Simulation summary

We ran r2SCAN+rVV10 with HSE06 band edges on cubic iridium (110) on an orthorhombic AlInN2 (100) [wurtzite (11-20)] substrate (remark: this method failed a lab check: a barrier's change between two metals on one substrate) and found that its Schottky barrier to the conduction band is 0.569 eV and its Schottky barrier to the valence band is 1.95 eV. When Pm-3m NdZn(111) on R-3c InF3(0001) is calculated with r2SCAN+rVV10 with HSE06 band edges (remark: this method failed a lab check: a barrier's change between two metals on one substrate; 4f levels left out), the Schottky barrier to the conduction band is 0.0805 eV and the Schottky barrier to the valence band is 6.36 eV. When P-6m2 NbN(10-11) on P63mc MgTe(10-10) is calculated with r2SCAN+rVV10 with HSE06 band edges (remark: this method failed a lab check: a barrier's change between two metals on one substrate), the Schottky barrier to the conduction band is 1.21 eV and the Schottky barrier to the valence band is 1.91 eV. When orthorhombic dicobalt silicide (001) on a hexagonal aluminum nitride (11-20) substrate is calculated with r2SCAN+rVV10 with HSE06 band edges (remark: this method failed a lab check: a barrier's change between two metals on one substrate), the Schottky barrier to the conduction band is 2.82 eV and the Schottky barrier to the valence band is 2.83 eV. When ML WSSe (S side down) supported on titanium carbide (100) is calculated with r2SCAN+rVV10 with HSE06 band edges (remark: this method failed a lab check: a barrier's change between two contacts, against spectra), the Schottky barrier to the conduction band is 0.593 eV and the Schottky barrier to the valence band is 1.34 eV. We ran r2SCAN+rVV10 with HSE06 band edges on hexagonal cobalt (0001) on a cubic carbon (111) substrate (remark: this method failed a lab check: a barrier's change between two metals on one substrate) and found that its Schottky barrier to the conduction band is 4.51 eV and its Schottky barrier to the valence band is 0.794 eV. We ran r2SCAN+rVV10 with HSE06 band edges on ML WSSe (S side down) supported on magnesium (0001) (remark: this method failed a lab check: a barrier's change between two contacts, against spectra) and found that its Schottky barrier to the conduction band is 0.339 eV and its Schottky barrier to the valence band is 1.59 eV. We ran r2SCAN+rVV10 with HSE06 band edges on Pm-3m VRh3(110) on Pmc21 AlGaN2(100) [wurtzite (11-20)], fit 3 (remark: this method failed a lab check: a barrier's change between two metals on one substrate) and found that its Schottky barrier to the conduction band is 2.04 eV and its Schottky barrier to the valence band is 2.35 eV. We ran r2SCAN+rVV10 with HSE06 band edges on cubic TbHg (110) on a cubic gallium phosphide (110) substrate (remark: this method failed a lab check: a barrier's change between two metals on one substrate; 4f levels left out) and found that its Schottky barrier to the conduction band is 1.01 eV and its Schottky barrier to the valence band is 1.21 eV. When bcc tungsten (110) on a chalcopyrite copper aluminum ditelluride (001) substrate, fit 2 is calculated with r2SCAN+rVV10 with HSE06 band edges (remark: this method failed a lab check: a barrier's change between two metals on one substrate), the Schottky barrier to the conduction band is 1.76 eV and the Schottky barrier to the valence band is 0.349 eV. When the In2AsP (001)–palladium interface is calculated with r2SCAN with HSE06 band edges (remark: this method failed a lab check: a barrier's change between two contacts on one III–V crystal; this method failed a lab check: a barrier's change between two nitrides or other such compounds on Si or Ge), the Schottky barrier to the conduction band is -0.113 eV and the Schottky barrier to the valence band is 0.864 eV. We ran r2SCAN+rVV10 with HSE06 band edges on iron (110) deposited on magnesium gallate (001) and found that its Schottky barrier to the conduction band is 1.40 eV.